Task: estimate the r²SCAN with the coupling to phonons result for orthorhombic B$_{5}$CN$_{4}$ in Immm (spin-orbit: if heavy).
Answer: Sommerfeld coefficient γ in r2SCAN, with any correction for spin-orbit coupling 1.44 mJ/(mol K²)